## TiGeSi (F222, No. 22), biaxial ε∥ = +1%, (001) plane
MACE-MPA-0 (machine-learned potential) results
volume: 15.3 Å³/atom

## BaFe2HfO6 (P4/mmm)
DFT-PBEsol results
volume: 10.5 Å³/atom